formula  space group  system  method  result
KCa12Si4O18(SO4)2F  R-3m, #166  -  r²SCAN  root-mean-square displacement of K along one axis at 0 K 0.069 Å; root-mean-square displacement of Ca along one axis at 0 K 0.047 Å; root-mean-square displacement of Si along one axis at 0 K 0.041 Å; root-mean-square displacement of S along one axis at 0 K 0.043 Å; root-mean-square displacement of O along one axis at 0 K 0.060 Å; root-mean-square displacement of F along one axis at 0 K 0.054 Å
HfSe2  R-3m  at 300 K  r²SCAN+rVV10  κph ∥ a 12 W/m-K; lattice contribution to the b-axis thermal conductivity 12 W/m-K; c-axis phonon thermal conductivity kph 2.2 W/m-K